## HfO2 (P42/nmc), interstitial Mn
DD-RSH-CAM results
remark: this charge state isn't settled
r_min(Mn–O), charge state q = -1: 2.15 Å
r_min(Mn–O), charge state q = -2: 2.12 Å